DFT results

rhombohedral K₂LiAlH₆ (R3̄m), aluminum-on-lithium antisite defect by HSE06 hybrid DFT (remark: further charges may be stable) → E(0/2+) - E_VBM 2.68 eV, E_CBM - E(0/2+) 1.01 eV
α-quartz silica, complex formed by substitutional boron on the silicon site and a copper interstitial by HSE06 hybrid DFT (remark: shallow levels aren't counted) → highest stable charge state 1 e
cubic HfRh (Pm3̄m), (110) surface, HfRh termination above HfRh by r2SCAN meta-GGA → vertical relaxation of surface hafnium (negative towards the centre of the slab) 0.03 Å, vertical relaxation of surface rhodium (negative towards the centre of the slab) -0.23 Å
zinc-blende ZnTe, zinc divacancy by HSE06 hybrid DFT (remark: v_Zn–v_Zn can rearrange into a lower defect) → E(3-/2-) - E_VBM 1.14 eV, E_CBM - E(3-/2-) 1.10 eV, E(4-/3-) - E_VBM 1.73 eV, E_CBM - E(4-/3-) 0.51 eV